Q: What does PET-OMAD-S (machine-learned potential) give for PtZnAl4 [I422]?
A: The formation energy per atom is -0.36 eV atom⁻¹.

Q: What does MACE-MPA-0 (machine-learned potential) give for HfTa2O6 [I4/mmm]?
A: The formation energy per atom is -2.90 eV atom⁻¹.